Computed values

Calculations on the band of the rock of NH2 bonded to Mo (one mode per cell) at the reacting site after the step N-MoCl4* + NH3 → N-MoCl3(NH2)* + HCl (earlier: MoCl5 binds at N-H and loses Cl as HCl; one surface proton had also moved) on β-Si3N4(0001) with NH2 and NH coverages of 6.0 and 6.0 nm⁻² (1.5 nm² cell) with rev-vdW-DF2 (remark: not checked against measurements; the product may have lower forms) yield an integrated IR absorption intensity per cell, polarised along the surface normal of 0.1 km/mol.

Calculations on the band of the symmetric N-H stretch of NH2 bonded to Ge (one mode per cell) at the reacting site after the step NH3(g) → NH2* + H* (at the two atoms of one dimer (bare Ge and bare Ge)) on Si(001)-(2×1):H surface (termination intact outside the sites involved) (2.4 nm² cell) with r²SCAN+rVV10 (remark: not checked against measurements; this method's intensities are noisy on Si and Ge, and weak ones by twofold or more; the product may have lower forms) yield an integrated IR absorption intensity per cell, polarised along the surface normal of 2.5 km/mol.

With r²SCAN+rVV10, we obtain for the band of the Si-H stretch of SiH2 bonded to two Si (2 modes per cell) at the reacting site after the step Si2H6(g) → Si2H5* + H* (at the two atoms of one dimer (bare Si and bare Si)) on clean Si0.75Ge0.25(001)-2×1 (2.4 nm² cell) (remark: not checked against measurements; this method's intensities are noisy on Si and Ge, and weak ones by twofold or more; the product may have lower forms) an integrated IR absorption intensity per cell, polarised along the surface normal of 9.8 km/mol.

Calculations on the band of the torsion of OH bonded to Hf (one mode per cell) at the reacting site after the step Hf-O-H* + SiH3(NiPr2) → Hf-O-SiH3* + HNiPr2 (earlier: HfCl4 binds at O-H and loses Cl as HCl, then H2O replaces the grafted group's Cl with OH, releasing HCl (three times)) on SiO2(101) (α-cristobalite, 4.9 single silanols/nm²) (1.6 nm² cell) with r²SCAN+rVV10 (remark: not checked against measurements; the product may have lower forms; less sure, as it couples to atoms that were held) yield an integrated IR absorption intensity per cell, polarised along the surface normal of 11 km/mol.

Calculations on the band of the symmetric N-H stretch of weakly hydrogen-bonded NH2 bonded to Al (6 modes per cell) on AlN(0001), with NH2 on three in four of the top Al atoms and NH3 on the rest (1.0 nm² cell) with rev-vdW-DF2 (remark: not checked against measurements; the slab has an unscreened polarization field) yield an integrated IR absorption intensity per cell, polarised along the surface normal of 0.2 km/mol.

Calculations on the band of the O-H stretch of OH bonded to Ga (4 modes per cell) on hydroxylated β-Ga2O3(010), with 5.8 terminal OH and 5.8 bridging OH per nm² (1.4 nm² cell) with GGA-PBEsol (remark: not checked against measurements) yield an integrated IR absorption intensity per cell, polarised along the surface normal of 62 km/mol.

Calculations on the band of the torsion of SH bonded to Zn (mixed with the torsion of SH2 bonded to Zn; the lower in wavenumber of 2 such; one mode per cell) on ZnS(110) (B3 structure) with a partially dissociated H2S layer (1:1 with surface Zn, one-third present as SH + H) (1.2 nm² cell) with rev-vdW-DF2 (remark: not checked against measurements) yield an integrated IR absorption intensity per cell, polarised along the surface normal of 0.0 km/mol.

With rev-vdW-DF2, we obtain for the band of the antisymmetric C-H stretch of CH3 bonded to Si (2 modes per cell) at the reacting site after the step SiH3CH3(g) → SiH2CH3* + H* (at two bonded surface atoms (bare Ge and bare Ge)) on H-terminated Ge(110) (apart from the reaction site) (1.4 nm² cell) (remark: not checked against measurements; the product may have lower forms) an integrated IR absorption intensity per cell, polarised along the surface normal of 2.1 km/mol.